DFT results

With DFT-r2SCAN, we obtain for tetragonal (P42/nmc) Hf0.5Zr0.5O2 with Sr on 3.12% of the cation sites and compensating vacancies on 1.56% of the O sites (clamped to the polar phase's (001) plane at 0% biaxial strain, in its own lowest orientation, one quasi-random Zr16Hf15SrO63 cell) (remark: not checked against measurements; the tetragonal cell is distorted, and is tetragonal only on average) a smallest pseudocubic lattice constant of 5.057 angstrom, a pseudocubic lattice parameter bpc, with apc ≤ bpc ≤ cpc of 5.111 angstrom and a longest pseudocubic lattice parameter of 5.278 angstrom.
With DFT-PBEsol, we obtain for monoclinic (P21/c) HfO2 with Sc on 6.25% of the cation sites and compensating vacancies on 1.56% of the O sites (clamped to the polar phase's (001) plane at +2% biaxial strain, in its own lowest orientation, one quasi-random Hf30Sc2O63 cell) (remark: not checked against measurements) a smallest pseudocubic lattice constant of 5.118 angstrom, a pseudocubic lattice parameter bpc, with apc ≤ bpc ≤ cpc of 5.118 angstrom and a longest pseudocubic lattice parameter of 5.326 angstrom.
Calculations on tetragonal (P42/nmc) Hf0.5Zr0.5O2 with Gd on 6.25% of the cation sites, Si on 3.12% of the cation sites and compensating vacancies on 1.56% of the O sites (stress-free, one quasi-random Zr15Hf14Gd2SiO63 cell) with r2SCAN+rVV10 (remark: not checked against measurements) yield a smallest pseudocubic lattice constant of 5.086 angstrom, a pseudocubic lattice parameter bpc, with apc ≤ bpc ≤ cpc of 5.086 angstrom and a longest pseudocubic lattice parameter of 5.165 angstrom.
With DFT (LDA), we obtain for tetragonal P42/nmc HfO₂ with Al and Ta substituting 3.12% and 3.12% of the cations, respectively (zero stress, one Hf₃₀AlTaO₆₄ special quasirandom structure (SQS)) (remark: not checked against measurements; the tetragonal cell is distorted, and is tetragonal only on average) a smallest pseudocubic lattice constant of 4.996 angstrom, a pseudocubic lattice parameter bpc, with apc ≤ bpc ≤ cpc of 4.998 angstrom and a longest pseudocubic lattice parameter of 5.106 angstrom.
With DFT-r2SCAN, we obtain for (La, Ce)-codoped HfO₂ in the antipolar Pbca structure (12.5% and 6.25% cation substitution, respectively, with compensating vacancies at 3.12% of O sites) (zero stress, one Hf₂₆La₄Ce₂O₆₂ special quasirandom structure (SQS)) (remark: not checked against measurements) a smallest pseudocubic lattice constant of 5.115 angstrom, a pseudocubic lattice parameter bpc, with apc ≤ bpc ≤ cpc of 5.181 angstrom and a longest pseudocubic lattice parameter of 5.305 angstrom.
With DFT-r2SCAN, we obtain for antipolar orthorhombic (Pbca) ZrO2 with Sr on 6.25% of the cation sites and compensating vacancies on 3.12% of the O sites, with the dopants filling adjacent cation planes in turn, normal to the polar phase's c axis (stress-free, Zr30Sr2O62 cell) (remark: not checked against measurements) a smallest pseudocubic lattice constant of 5.074 angstrom, a pseudocubic lattice parameter bpc, with apc ≤ bpc ≤ cpc of 5.150 angstrom and a longest pseudocubic lattice parameter of 5.281 angstrom.
With r2SCAN+rVV10, we obtain for ZrO₂:In,Nb (12.5 and 12.5 cat%, respectively) in the monoclinic P21/c phase (zero stress, one Zr₂₄In₄Nb₄O₆₄ special quasirandom structure (SQS)) (remark: not checked against measurements) a smallest pseudocubic lattice constant of 5.111 angstrom, a pseudocubic lattice parameter bpc, with apc ≤ bpc ≤ cpc of 5.217 angstrom and a longest pseudocubic lattice parameter of 5.278 angstrom.
With DFT (LDA), we obtain for t-HfO₂:Y (P42/nmc) with 6.25% Y on the cation sublattice and 1.56% charge-compensating V_O on the O sublattice (in-plane lattice fixed to the polar phase's (001) plane at -3% biaxial strain, most stable orientation of this phase, one Hf₃₀Y₂O₆₃ special quasirandom structure) (remark: not checked against measurements) a smallest pseudocubic lattice constant of 4.843 angstrom, a pseudocubic lattice parameter bpc, with apc ≤ bpc ≤ cpc of 5.038 angstrom and a longest pseudocubic lattice parameter of 5.133 angstrom.